Calculated properties

| crystal | symmetry | theory | net magnetization [Bohr magnetons per atom] |
|---|---|---|---|
| Pb2TeO6 | P312 | r2SCAN | 0.00 |